- Fe₂Zn₂OSe₃ in C222, orthorhombic, on the lattice of Fe2Zn2OTe3: PBEsol average nearest-neighbor distance ⟨dNN⟩ 2.337 Å, ⟨dNN⟩ (Se site, 4-fold coordination) 2.499 Å
- CoAl₇ in P2/m, monoclinic, on the lattice of AgAl7: r2SCAN average nearest-neighbor distance ⟨dNN⟩ 2.702 Å, ⟨dNN⟩ (Co site, 12-fold coordination) 2.750 Å
- Fe₂Co₃Sn in P3̄m1, trigonal, on the lattice of Fe2Co3Ge: r2SCAN average nearest-neighbor distance ⟨dNN⟩ 2.398 Å, ⟨dNN⟩ (Sn site, 8-fold coordination) 2.499 Å
- wurtzite beryllium oxide, +6.75% shear strain between [1-100] and [11-20]: r2SCAN average nearest-neighbor distance ⟨dNN⟩ 1.624 Å, minimum distance from Be to its nearest neighbors 1.624 Å, longest Be bond length in the first coordination shell 1.665 Å
- CaCd₅As₄ in P3̄m1, trigonal, on the lattice of CaMg5As4: r2SCAN average nearest-neighbor distance ⟨dNN⟩ 2.730 Å, first-shell ⟨d⟩ at the Cd site 2.763 Å
- Si2SSe3 in C2, on the lattice of Ge2SSe3: r2SCAN average nearest-neighbor distance ⟨dNN⟩ 2.231 Å, ⟨dNN⟩ (Si site, 4-fold coordination) 2.266 Å
- Sc3FeO in Pm-3m, -1.5% biaxial strain in the (111) plane, other dimensions held: r2SCAN average nearest-neighbor distance ⟨dNN⟩ 2.330 Å, minimum distance from O to its nearest neighbors 2.154 Å, longest O bond length in the first coordination shell 2.154 Å
- Mg₂C₃ (magnesium sesquicarbide) in C2/m, monoclinic, +3% biaxial strain in the (100) plane, other dimensions held: HSE06 average nearest-neighbor distance ⟨dNN⟩ 1.702 Å, minimum distance from C to its nearest neighbors 1.326 Å, longest C bond length in the first coordination shell 1.326 Å
- In₃Al₃P₅As in Cm, monoclinic, on the lattice of In3Al3P5Sb: HSE06 average nearest-neighbor distance ⟨dNN⟩ 2.455 Å, ⟨dNN⟩ (As site, 4-fold coordination) 2.533 Å
- Cu₂GaScTe₄ in I4̄, tetragonal, on the lattice of Cu2GaAlTe4: PBEsol average nearest-neighbor distance ⟨dNN⟩ 2.553 Å, ⟨dNN⟩ (Sc site, 4-fold coordination) 2.737 Å
- BaIr₂Cu in R3m, rhombohedral, -3.6% biaxial strain in the (0001) plane, other dimensions held: r2SCAN average nearest-neighbor distance ⟨dNN⟩ 2.628 Å, minimum distance from Ir to its nearest neighbors 2.432 Å, longest Ir bond length in the first coordination shell 2.547 Å
- SrHfO₃ (strontium hafnate) in Cmcm, orthorhombic, +3% biaxial strain in the (001) plane, other dimensions held: r2SCAN average nearest-neighbor distance ⟨dNN⟩ 2.197 Å, minimum distance from Sr to its nearest neighbors 2.504 Å, longest Sr bond length in the first coordination shell 2.778 Å
- Zr₂LiAu in P4/mmm, tetragonal, on the lattice of Zr2PdAu: PBEsol average nearest-neighbor distance ⟨dNN⟩ 2.927 Å, ⟨dNN⟩ (Li site, 12-fold coordination) 2.959 Å
- NaSbS2 in C2/c, on the lattice of NaAsS2: PBEsol average nearest-neighbor distance ⟨dNN⟩ 2.569 Å, ⟨dNN⟩ (Sb site, 2-fold coordination) 2.492 Å
- MnPb₂ in I4/mcm, tetragonal, +4.5% shear strain between [110] and [001]: r2SCAN average nearest-neighbor distance ⟨dNN⟩ 2.980 Å, minimum distance from Pb to its nearest neighbors 2.963 Å, longest Pb bond length in the first coordination shell 3.884 Å
- ZrRh₃ in Pm3̄m, cubic, on the lattice of TiRh3: r2SCAN average nearest-neighbor distance ⟨dNN⟩ 2.702 Å, ⟨dNN⟩ (Zr site, 12-fold coordination) 2.702 Å
- VWSe3Te in P3m1, on the lattice of NbWSe3Te: r²SCAN+D3(BJ) average nearest-neighbor distance ⟨dNN⟩ 2.555 Å, ⟨dNN⟩ (V site, 6-fold coordination) 2.588 Å
- W₂Rh₂CuAl₃ in P4mm, tetragonal, on the lattice of W2Ag2CuAl3: r2SCAN average nearest-neighbor distance ⟨dNN⟩ 2.677 Å, ⟨dNN⟩ (Rh site, 12-fold coordination) 2.719 Å
- cubic rubidium hexaiodotellurate, on the lattice of Cs2TeI6: r2SCAN average nearest-neighbor distance ⟨dNN⟩ 3.235 Å, ⟨dNN⟩ (Rb site, 12-fold coordination) 4.207 Å
- CaAu4Sb in F-43m, on the lattice of SrAu4Sb: PBEsol average nearest-neighbor distance ⟨dNN⟩ 2.969 Å, ⟨dNN⟩ (Ca site, 16-fold coordination) 3.333 Å
- Sc₄As₃Se in Cmmm, orthorhombic, on the lattice of Sc4As3S: r2SCAN average nearest-neighbor distance ⟨dNN⟩ 2.688 Å, ⟨dNN⟩ (Se site, 6-fold coordination) 2.744 Å
- Hf₂CO in P4/nmm, tetragonal, on the lattice of Hf2CN: r2SCAN average nearest-neighbor distance ⟨dNN⟩ 2.239 Å, ⟨dNN⟩ (O site, 6-fold coordination) 2.309 Å
- PbTe3 in P4/mmm, on the lattice of SnTe3: r2SCAN average nearest-neighbor distance ⟨dNN⟩ 3.166 Å, ⟨dNN⟩ (Pb site, 6-fold coordination) 3.186 Å
- ordered YSc₀.₅In₀.₅N₂ in P4/mmm, tetragonal, +3% biaxial strain in the (001) plane, other dimensions held: r2SCAN average nearest-neighbor distance ⟨dNN⟩ 2.371 Å, minimum distance from In to its nearest neighbors 2.371 Å, longest In bond length in the first coordination shell 2.454 Å
- TiRh2In in Fm-3m, on the lattice of MgRh2In: r2SCAN average nearest-neighbor distance ⟨dNN⟩ 2.725 Å, ⟨dNN⟩ (Ti site, 8-fold coordination) 2.725 Å
- CuIn in P6₃/mmc, hexagonal, +3% uniaxial strain along [1-100], other dimensions held: r2SCAN average nearest-neighbor distance ⟨dNN⟩ 2.601 Å, minimum distance from Cu to its nearest neighbors 2.463 Å, longest Cu bond length in the first coordination shell 2.743 Å
- LaNiGe in P4/nmm, tetragonal, on the lattice of LaRuGe: r2SCAN average nearest-neighbor distance ⟨dNN⟩ 2.666 Å, ⟨dNN⟩ (Ni site, 4-fold coordination) 2.498 Å
- Ti₃STe₅ in P3m1, trigonal, on the lattice of Zr3STe5: rVV10 average nearest-neighbor distance ⟨dNN⟩ 2.773 Å, first-shell ⟨d⟩ at the Ti site 2.771 Å
- RbKS₅ in Cm, monoclinic, on the lattice of RbKSe5: PBEsol average nearest-neighbor distance ⟨dNN⟩ 2.412 Å, first-shell ⟨d⟩ at the S site 2.483 Å
- BaLa₂Pt in R3m, rhombohedral, on the lattice of BaLa2Co: r2SCAN average nearest-neighbor distance ⟨dNN⟩ 3.190 Å, ⟨dNN⟩ (Pt site, 6-fold coordination) 2.897 Å
- Y₂Zn₂AsSbO₂ in P4mm, tetragonal, on the lattice of La2Zn2AsSbO2: r2SCAN average nearest-neighbor distance ⟨dNN⟩ 2.472 Å, ⟨dNN⟩ (Y site, 4-fold coordination) 2.305 Å
- Ti₂SiC in P4/mmm, tetragonal, +1% uniaxial strain along [100], other dimensions held: r2SCAN average nearest-neighbor distance ⟨dNN⟩ 2.373 Å, minimum distance from C to its nearest neighbors 2.373 Å, longest C bond length in the first coordination shell 2.383 Å